Simulation summary

| formula | symmetry | case | method | remark | result |
|---|---|---|---|---|---|
| MgScTiCSn | Pmmm, no. 47 | - | HSE06 | - | near-Fermi-level density of states (DOS, window half-width ≈ 0.2 eV) 0.391 states/eV per atom; G_H 88.41 GPa; polycrystalline Young's modulus (Hill) 210.7 GPa; Poisson's ratio from the Hill-averaged bulk and shear moduli 0.192; v_L (polycrystal) 6.855 km/s; speed of sound (shear waves, polycrystal) 4.233 km/s |
| Ag₈Al | I4/mmm, no. 139 | -3% biaxial strain in the (110) plane | PBEsol | - | near-Fermi-level density of states (DOS, window half-width ≈ 0.2 eV) 0.277 states/eV per atom; average in-plane stress (tensile positive) -3.501 GPa |
| L10 VIr | P4/mmm | +1% biaxial strain in the (100) plane, other dimensions held | OFR2 | - | near-Fermi-level density of states (DOS, window half-width ≈ 0.2 eV) 1.103 states/eV per atom; Fermi velocity averaged over the Fermi surface 4.370 10⁵ m/s; energy relative to the unstrained structure 5.491 meV atom⁻¹; average in-plane stress (tensile positive) 6.761 GPa |
| BaAuAgSnGe | C2, no. 5 | - | optB86b-vdW | - | near-Fermi-level density of states (DOS, window half-width ≈ 0.2 eV) 0.363 states/eV per atom |
| CrMn₂Pt | P4/mmm, no. 123 | - | PBEsol+SOC | doubtful | near-Fermi-level density of states (DOS, window half-width ≈ 0.2 eV) 0.890 states/eV per atom; maximum atom-resolved spin moment 2.083 Bohr magnetons; largest single-atom μ_orb (magnitude) 0.030 Bohr magnetons |
| rock-salt ScS | - | - | HSEsol | - | near-Fermi-level density of states (DOS, window half-width ≈ 0.2 eV) 0.402 states/eV per atom; Fermi velocity averaged over the Fermi surface 9.541 10⁵ m/s |
| CuInSe₂ | R3m, no. 160 | on the lattice of CuInS2 | TM | - | near-Fermi-level density of states (DOS, window half-width ≈ 0.2 eV) 0.048 states/eV per atom |
| TiNb₂CN₂ | Cm, no. 8 | - | r2SCAN | - | near-Fermi-level density of states (DOS, window half-width ≈ 0.2 eV) 0.589 states/eV per atom |
| NiCu₃ | Cmmm, no. 65 | - | r2SCAN | - | near-Fermi-level density of states (DOS, window half-width ≈ 0.2 eV) 0.508 states/eV per atom; Fermi velocity averaged over the Fermi surface 4.936 10⁵ m/s; directionally averaged bare plasma frequency 6.095 eV; directionally averaged resistivity–mean free path product 8.049 10⁻¹⁶ Ω m²; structural energy difference relative to the I4/mmm form -4.89 meV atom⁻¹ |
| ordered In₀.₅Ga₀.₅Sb | R3m, no. 160 | - | r2SCAN | - | near-Fermi-level density of states (DOS, window half-width ≈ 0.2 eV) 0.021 states/eV per atom |
| AgInSn2 | P4/mmm | - | r²SCAN+SOC | - | near-Fermi-level density of states (DOS, window half-width ≈ 0.2 eV) 0.396 states/eV per atom; Fermi velocity averaged over the Fermi surface 9.562 10⁵ m/s |
| WPdPt | Cmcm, no. 63 | +1.2% biaxial strain in the (100) plane | vdW-DF3-opt1 | - | near-Fermi-level density of states (DOS, window half-width ≈ 0.2 eV) 0.639 states/eV per atom |
| TiOsIrIn | F-43m, no. 216 | - | r2SCAN | - | near-Fermi-level density of states (DOS, window half-width ≈ 0.2 eV) 0.200 states/eV per atom; Fermi velocity averaged over the Fermi surface 1.642 10⁵ m/s; G_H 114.5 GPa; polycrystalline Young's modulus (Hill) 296.1 GPa; C11 364.4 GPa; C12 174.8 GPa |
| ordered NbNiGe₀.₅Si₀.₅ | P4mm, no. 99 | - | r2SCAN | - | near-Fermi-level density of states (DOS, window half-width ≈ 0.2 eV) 0.794 states/eV per atom; directionally averaged bare plasma frequency 3.898 eV; in-plane Drude plasma frequency 3.142 eV; unscreened plasma frequency along c 5.082 eV; directionally averaged resistivity–mean free path product 11.18 10⁻¹⁶ Ω m²; ρλ figure of merit for basal-plane transport 16.21 10⁻¹⁶ Ω m² |
| WGe₂ | I4/mmm, no. 139 | -1% biaxial strain in the (001) plane | r²SCAN+rVV10 | - | near-Fermi-level density of states (DOS, window half-width ≈ 0.2 eV) 0.212 states/eV per atom; Fermi velocity averaged over the Fermi surface 4.761 10⁵ m/s; energy relative to the unstrained structure 4.320 meV atom⁻¹; average in-plane stress (tensile positive) -4.599 GPa |
| B11 TiCu | - | +2.4% biaxial strain in the (100) plane | r2SCAN | - | near-Fermi-level density of states (DOS, window half-width ≈ 0.2 eV) 0.594 states/eV per atom; Fermi velocity averaged over the Fermi surface 3.921 10⁵ m/s; energy relative to the unstrained structure 8.509 meV atom⁻¹; average in-plane stress (tensile positive) 3.890 GPa |